Calculated properties

When CdK2Ge2F12 (P-4) (gap: G0W0, wavelength: 193, thickness: 500) is calculated with r²SCAN with independent particles and G0W0's gap, at 193 nm, the refractive index at 193 nm (for photon energies below the direct gap) is 1.39 and the Δn at 193 nm (for hν < direct E_g) is 0.002.